DFT results

[HSE06] monoclinic HfO2 (P21/c), Nb on Hf's site next to interstitial N, charge +1, spin 1/2, about C1 symmetry, nucleus: O with 3 Hf at 2.05 to 2.08 Å and 1 O at 2.36 Å, 3.17 Å from the atom with the most spin (remark: this charge is never the stable one): ¹⁷O hyperfine coupling (Axx + Ayy + Azz)/3 = -10.0 MHz, electron–nuclear dipolar coupling constant T for ¹⁷O (A∥ = A_iso + 2T) = -5.90 MHz, e²qQ/h for ¹⁷O = -1.24 MHz, quadrupolar asymmetry parameter ηQ = 0.75, Voronoi spin population of the atom = 0.032 electrons, spin-up minus spin-down s occupation in the atom's PAW sphere = 0.001 electrons
[DD-PBE0 on HSE06 geometries] α-Al₂O₃ (R-3c), Mn substitutional on Al, charge 0, spin 2, about C1 symmetry, nucleus: O with 3 Al at 1.83 to 1.94 Å and 1 Mn at 1.96 Å, 1.96 Å from the atom with the most spin: ¹⁷O hyperfine coupling (Axx + Ayy + Azz)/3 = -8.78 MHz, electron–nuclear dipolar coupling constant T for ¹⁷O (A∥ = A_iso + 2T) = -1.05 MHz, e²qQ/h for ¹⁷O = 2.24 MHz, Voronoi spin population of the atom = 0.061 electrons
[r²SCAN on HSE06 geometries] monoclinic ZrO₂, Mg substitutional on Zr next to an interstitial H atom, charge 0, spin 1/2, about C1 symmetry, nucleus: O with 3 Zr at 2.08 to 2.17 Å and 1 O at 2.35 Å, 2.35 Å from the atom with the most spin (remark: this charge is never the stable one; in a test radical the isotropic part was over 25% off the all-electron value): ¹⁷O hyperfine coupling (Axx + Ayy + Azz)/3 = -49.7 MHz, electron–nuclear dipolar coupling constant T for ¹⁷O (A∥ = A_iso + 2T) = -39.5 MHz